Calculated properties

crystal & symmetry & system & lab value & functional & result \\
\hline
BaTiAs$_{2}$O$_{8}$ & P-3 & - & - & HSE & optical absorption threshold at 10 per micron 4.928 eV; reflectance (589 nm) 10.37 %; refractive index n (λ = 589 nm) 1.950; k at 589 nm 0.000; refractive index n (λ = 193 nm) 2.030; k at 193 nm 0.453 \\
MgTe & P63/mmc & at 4 GPa & - & r²SCAN & optical absorption threshold at 10 per micron 3.818 eV; reflectance (589 nm) 20.28 %; refractive index n (λ = 589 nm) 2.639; k at 589 nm 0.002; refractive index n (λ = 193 nm) 1.962; k at 193 nm 2.592 \\
K$_{2}$Ti$_{2}$O$_{5}$ & C2/m & - & - & B3LYP & optical absorption threshold at 10 per micron 5.658 eV; reflectance (589 nm) 8.695 %; refractive index n (λ = 589 nm) 1.836; k at 589 nm 0.000; refractive index n (λ = 193 nm) 2.342; k at 193 nm 0.296 \\
Ag$_{4}$SiCS$_{6}$ & Pm & - & - & GGA-PBEsol & optical absorption threshold at 10 per micron 1.704 eV; reflectance (589 nm) 31.22 %; refractive index n (λ = 589 nm) 3.390; k at 589 nm 0.665; refractive index n (λ = 193 nm) 1.839; k at 193 nm 1.502 \\
PdTeO$_{3}$ & P2$_{1}$/m & (001) in-plane biaxial strain of +2% & - & evGW0@PBEsol & optical absorption threshold at 10 per micron 3.003 eV; reflectance (589 nm) 17.98 %; refractive index n (λ = 589 nm) 2.472; k at 589 nm 0.001; refractive index n (λ = 193 nm) 2.207; k at 193 nm 1.225 \\
Bi$_{2}$InO$_{4}$F & C2/m & (001) in-plane biaxial strain of +1.6% & - & GGA-PBEsol & optical absorption threshold at 10 per micron 3.248 eV; reflectance (589 nm) 21.45 %; refractive index n (λ = 589 nm) 2.725; k at 589 nm 0.003; refractive index n (λ = 193 nm) 2.091; k at 193 nm 1.659 \\
BaGe$_{3}$Te$_{4}$ & Pm & - & - & evGW0@r2SCAN & optical absorption threshold at 10 per micron 1.574 eV; reflectance (589 nm) 43.35 %; refractive index n (λ = 589 nm) 4.311; k at 589 nm 1.495; refractive index n (λ = 193 nm) 1.204; k at 193 nm 2.022 \\
Zn$_{2}$Hg$_{2}$SSe$_{3}$ & P-42$_{1}$m & - & - & B3PW91 & optical absorption threshold at 10 per micron 2.133 eV; reflectance (589 nm) 24.82 %; refractive index n (λ = 589 nm) 2.902; k at 589 nm 0.463; refractive index n (λ = 193 nm) 2.684; k at 193 nm 1.424 \\
epsilon-Bi2O3 & Pccn & +1% uniaxial strain along [100] & unstrained Bi2O3 (P21/c): refractive index 2.45 (at 589 nm) & GW (G₀W₀@r2SCAN) & optical absorption threshold at 10 per micron 4.130 eV; reflectance (589 nm) 15.72 %; refractive index n (λ = 589 nm) 2.314; k at 589 nm 0.000; refractive index n (λ = 193 nm) 2.461; k at 193 nm 1.535 \\
P4Se2S3 & C2/c & on the lattice of As4Se2S3 & - & r2SCAN+rVV10 & optical absorption threshold at 10 per micron 1.582 eV; reflectance (589 nm) 27.69 %; refractive index n (λ = 589 nm) 3.045; refractive index n (λ = 193 nm) 2.052; k at 193 nm 1.419 \\
Ba$_{3}$ZnSe$_{4}$ & R-3c & +1.6% uniaxial strain parallel to [0001] & - & GGA-PBEsol & optical absorption threshold at 10 per micron 2.854 eV; reflectance (589 nm) 23.92 %; refractive index n (λ = 589 nm) 2.913; k at 589 nm 0.061; refractive index n (λ = 193 nm) 1.542; k at 193 nm 2.127 \\
CsAgCdSe$_{2}$ & I-4m2 & at the lattice parameters of CsAgCdTe$_{2}$ & - & mBJ & optical absorption threshold at 10 per micron 3.429 eV; reflectance (589 nm) 16.64 %; refractive index n (λ = 589 nm) 2.364; k at 589 nm 0.163; refractive index n (λ = 193 nm) 1.850; k at 193 nm 1.814 \\